Relaxed structures from a DFT study of an adatom of Pd on free-standing monolayer 1T-HfS2

They can include metastable forms and reference structures, such as a clean host or a free molecule. Learned potentials proposed many of the starting structures, and made any amorphous part.

A slab (Hf36PdS72, charge -1, net moment 1 μB), relaxed in HSE06:
109
Lattice="21.8967 0 0 -10.9484 18.9631 0 0 0 19" pbc="T T F"
S 9.124 7.375 7.641
S 5.453 1.036 7.716
S 9.123 1.037 7.695
S 12.794 1.036 7.716
S 3.635 4.206 7.706
S 7.292 4.202 7.669
S 10.954 4.202 7.669
S 14.613 4.206 7.706
S 1.798 7.366 7.716
S 5.46 7.376 7.668
S 12.787 7.375 7.669
S 16.448 7.366 7.716
S -3.64 10.534 7.722
S -0.01 10.534 7.723
S 3.634 10.544 7.694
S 7.291 10.547 7.668
S 10.956 10.547 7.668
S 14.613 10.544 7.695
S -5.471 13.705 7.723
S -1.825 13.696 7.717
S 1.821 13.705 7.722
S 5.469 13.723 7.715
S 9.124 13.713 7.705
S 12.778 13.723 7.715
S -3.656 16.849 7.723
S 0.006 16.849 7.722
S 1.776 1.024 7.813
S 16.47 1.024 7.814
S -0.051 4.188 7.813
S 18.297 4.188 7.814
S -1.825 7.359 7.764
S -7.313 16.865 7.763
S 3.663 16.865 7.763
S 7.296 16.914 7.813
S 10.95 16.914 7.813
S 20.072 1.054 7.895
Hf 7.297 0.003 9.144
Hf 10.949 0.003 9.144
Hf 5.477 3.161 9.132
Hf 9.124 3.163 9.101
Hf 12.77 3.161 9.132
Hf 3.65 6.324 9.132
Hf 7.298 6.321 9.084
Hf 10.948 6.322 9.085
Hf 14.596 6.324 9.133
Hf -5.476 9.48 9.145
Hf 1.825 9.48 9.144
Hf 5.476 9.481 9.1
Hf 9.123 9.482 9.084
Hf 12.771 9.481 9.101
Hf -7.301 12.643 9.144
Hf 3.652 12.643 9.143
Hf 7.297 12.64 9.131
Hf 10.95 12.64 9.132
Hf 3.648 0.006 9.202
Hf 14.598 0.008 9.203
Hf 1.835 3.167 9.158
Hf 16.413 3.166 9.159
Hf 0.005 6.317 9.202
Hf 18.241 6.318 9.204
Hf -1.825 9.478 9.17
Hf -3.65 12.641 9.155
Hf 0.001 12.642 9.156
Hf -5.477 15.804 9.171
Hf -1.824 15.805 9.155
Hf 1.828 15.805 9.17
Hf 5.48 15.802 9.201
Hf 9.124 15.79 9.157
Hf 12.768 15.801 9.201
Hf 18.255 0.005 9.358
Hf 21.889 0.005 9.359
Hf 20.072 3.153 9.359
S 9.123 5.275 10.523
S 7.305 8.425 10.522
S 10.942 8.425 10.523
S 3.687 2.128 10.601
S 7.313 2.118 10.559
S 10.934 2.118 10.559
S 14.56 2.127 10.601
S 1.861 5.291 10.6
S 5.493 5.279 10.554
S 12.754 5.279 10.555
S 16.386 5.291 10.602
S -3.659 8.448 10.606
S 0.01 8.448 10.606
S 3.666 8.436 10.558
S 14.581 8.436 10.559
S -5.479 11.587 10.586
S -1.825 11.595 10.594
S 1.829 11.587 10.586
S 5.477 11.571 10.558
S 9.123 11.568 10.554
S 12.771 11.571 10.558
S -7.288 14.732 10.606
S -3.645 14.747 10.594
S -0.005 14.747 10.594
S 3.638 14.731 10.605
S 7.297 14.707 10.599
S 10.949 14.707 10.6
S -5.453 17.909 10.606
S -1.825 17.915 10.586
S 1.803 17.909 10.606
S -1.824 5.314 10.697
S -9.084 17.887 10.697
S 5.434 17.887 10.696
S 0.152 2.195 10.753
S 18.095 2.195 10.755
S 9.123 17.734 10.753
Pd 20.072 1.053 11.359

A slab (Hf36PdS72, charge +2, net moment 2 μB), relaxed in rev-vdW-DF2:
109
Lattice="21.7761 0 0 -10.888 18.8586 0 0 0 19" pbc="T T F"
S 1.774 1.025 7.733
S 5.43 1.046 7.684
S 9.075 1.047 7.669
S 12.719 1.046 7.687
S 16.375 1.023 7.738
S -0.042 4.168 7.734
S 3.638 4.195 7.665
S 7.258 4.189 7.671
S 10.893 4.189 7.673
S 14.512 4.194 7.669
S 18.19 4.167 7.738
S -1.815 7.317 7.702
S 1.806 7.322 7.683
S 5.444 7.331 7.669
S 9.076 7.332 7.67
S 12.706 7.33 7.672
S 16.342 7.321 7.687
S -3.624 10.471 7.672
S -0.005 10.472 7.671
S 3.63 10.476 7.666
S 7.261 10.477 7.669
S 10.889 10.478 7.67
S 14.519 10.476 7.668
S -5.445 13.627 7.671
S -1.815 13.62 7.666
S 1.816 13.627 7.67
S 5.45 13.633 7.682
S 9.074 13.61 7.664
S 12.698 13.633 7.683
S -7.273 16.771 7.699
S -3.636 16.761 7.671
S 0.007 16.762 7.672
S 3.644 16.772 7.701
S 7.258 16.811 7.734
S 10.888 16.81 7.733
S 19.961 1.048 7.81
Hf 5.464 3.14 9.137
Hf 9.074 3.144 9.118
Hf 12.683 3.14 9.141
Hf 1.86 3.17 9.084
Hf 16.288 3.169 9.088
Hf 3.637 6.305 9.136
Hf 7.263 6.289 9.125
Hf 10.884 6.289 9.128
Hf 14.511 6.306 9.141
Hf -5.439 9.437 9.117
Hf -1.814 9.431 9.132
Hf 1.812 9.437 9.113
Hf 5.445 9.429 9.115
Hf 9.073 9.424 9.124
Hf 12.703 9.429 9.117
Hf -7.25 12.571 9.114
Hf -3.626 12.574 9.117
Hf -0.002 12.574 9.116
Hf 3.621 12.571 9.113
Hf 7.246 12.556 9.135
Hf 10.901 12.556 9.136
Hf -5.441 15.714 9.131
Hf -1.814 15.712 9.116
Hf 1.813 15.714 9.131
Hf 9.073 15.663 9.083
Hf -3.624 18.851 9.115
Hf -0.004 18.851 9.117
Hf 3.642 -0.001 9.153
Hf 14.505 -0.001 9.157
Hf -3.635 6.297 9.158
Hf 0.007 6.298 9.155
Hf -9.066 15.704 9.153
Hf 5.437 15.703 9.154
Hf -10.879 18.853 9.245
Hf -1.813 3.154 9.251
Hf 7.251 18.852 9.251
S 3.639 2.109 10.581
S 7.265 2.091 10.575
S 10.882 2.09 10.577
S 14.509 2.108 10.585
S 1.835 5.241 10.581
S 5.449 5.241 10.573
S 9.074 5.236 10.572
S 12.7 5.24 10.577
S 16.316 5.24 10.585
S -1.812 5.259 10.642
S -3.633 8.392 10.588
S 0.007 8.392 10.586
S 3.63 8.39 10.573
S 7.258 8.382 10.57
S 10.891 8.383 10.571
S 14.518 8.39 10.576
S -5.443 11.526 10.569
S -1.814 11.53 10.572
S 1.815 11.525 10.567
S 5.437 11.52 10.572
S 9.074 11.519 10.572
S 12.71 11.521 10.574
S 7.266 14.649 10.58
S -7.253 14.658 10.585
S -3.625 14.666 10.571
S -0.003 14.665 10.571
S 3.624 14.657 10.585
S 10.881 14.651 10.58
S -9.055 17.8 10.638
S -5.433 17.81 10.585
S -1.815 17.809 10.569
S 1.805 17.808 10.588
S 5.427 17.798 10.642
S 0.142 2.176 10.709
S 18.007 2.177 10.709
S 9.076 17.645 10.71
Pd 19.963 1.048 11.336
